formula & symmetry & functional & remark & density of states within about 0.4 eV of the Fermi energy [states/eV per atom] & Hill-averaged shear modulus G$_H$ [GPa] & aggregate Young's modulus Y (VRH) [GPa] & frequency of the highest optical mode at Γ in the computed cell [1/cm] & excess enthalpy over a mechanical mixture of I4/mmm VAu$_4$ and I4/mmm VAg$_4$ [meV/atom] & Poisson's ratio (Hill) \\
\hline
Ag$_3$AuV & Cmcm & DFT (PBEsol) & not the ground state; doubtful & 0.713 & 39.81 & 109.6 & 230.8 & 22.06 & 0.376 \\